Calculations on AlBiO₃ [R3̄] ((0001) biaxial strain, ε_∥ = +2.4%, ε_⊥ = 0) with PBE+D3(BJ) yield a theoretical band gap of 2.89 eV.
Calculations on TaNbP2 [Imm2] (+1.5% uniaxial strain along [010]) with DFT-PBE yield a distance from P to its farthest first-shell neighbor of 2.553 angstrom and a mean transverse strain ε_trans of -0.483 %.